First-principles data

We ran r2SCAN on Bi2TiO5 (bismuth titanium oxide) (Cmc21) (remark: with most of the surface rearranged) and found that its degree of flatness of the equilibrium particle shape is 1.09 and its surface energy weighted by Wulff facet area fractions is 0.73 J m⁻².
When Zn5Se4S (R3m) is calculated with r²SCAN+rVV10, the degree of flatness of the equilibrium particle shape is 1, the surface energy weighted by Wulff facet area fractions is 0.57 J m⁻² and the sphericity Ψ of the equilibrium particle shape is 0.905.